DFT results

monoclinic HfO2 (space group P21/c), In on Hf's site next to interstitial Li, charge +1, spin 1/2, about C1 symmetry, nucleus: O with 2 Hf at 2.06 to 2.13 Å, 1 Li at 2.13 Å and 1 In at 2.15 Å, 4.95 Å from the atom with the most spin; r²SCAN on HSE06 geometries (remark: in a test radical the isotropic part was over 25% off the all-electron value); isotropic ¹⁷O hyperfine coupling a: -5.41 MHz; axial ¹⁷O hyperfine coupling b (A∥ = a + 2b): -4.68 MHz
clean Si(100) with a buckled-dimer p(2×2) reconstruction, reaction SiH2(NHtBu)2 → SiH2(NHtBu)* + NHtBu* (dissociative adsorption), calculated in a cell of 1.18 square nanometers; rev-vdW-DF2//r²SCAN+rVV10 (remark: not checked against measurements); adsorption energy before reaction (negative if bound): -1.89 eV; reaction energy (from the separated reactants to the product): -2.41 eV; reaction energy (from the separated reactants to the product, at the best site found): -2.89 eV